Computed values

With WC, we obtain for Pt₂NiAl₃ (P-4m2, tetragonal) a ΔH_f of -0.59 eV atom⁻¹. Calculations on Ti₄MnPd₃ (P4/mmm, tetragonal) with AM05 yield a ΔH_f of -0.51 eV atom⁻¹. With r²SCAN, we obtain for FeCo₁₀Ni (Pmm2, orthorhombic) (remark: doubtful: it includes the strain energy of another functional's geometry) a ΔH_f of 0.01 eV atom⁻¹. With r²SCAN, we obtain for Cd4SSe2Te (I-4m2) a ΔH_f of -0.56 eV atom⁻¹. With SevenNet-l3i5 (machine-learned potential), we obtain for CaZrO₃ (Amm2, orthorhombic) a ΔH_f of -3.12 eV atom⁻¹. As measured, CaZrO3 (Pnma) has a formation enthalpy of -1766.9 kJ/mol (298 K). With SevenNet-l3i5 (machine-learned potential), we obtain for CuSbF₆ (R-3, rhombohedral) (remark: doubtful: it includes the strain energy of another functional's geometry) a ΔH_f of -2.05 eV atom⁻¹. With SevenNet-l3i5+D3(BJ) (machine-learned potential), we obtain for Si₅GeN₈ (Cc, monoclinic) a ΔH_f of -1.07 eV atom⁻¹. Calculations on Fe12GaGe3 (Imm2) (spins ferromagnetic) with r²SCAN (remark: doubtful: it includes the strain energy of another functional's geometry) yield a ΔH_f of -0.02 eV atom⁻¹. Calculations on Rb₂CuBrCl₂I (Amm2, orthorhombic) with PET-OMat-S (machine-learned potential) (remark: not the ground state) yield a ΔH_f of -1.33 eV atom⁻¹. With PBEsol, we obtain for VMnCoPt (Pmmm, orthorhombic) (remark: doubtful) a ΔH_f of -0.34 eV atom⁻¹. Calculations on RuPdPt₆Ge₄ (Pm, monoclinic) with SevenNet-0 (machine-learned potential) yield a ΔH_f of -0.39 eV atom⁻¹. With PET-MAD-S 1.6+D3(BJ) (machine-learned potential), we obtain for BaAu₂F₁₂ (P-4m2, tetragonal) a ΔH_f of -1.71 eV atom⁻¹.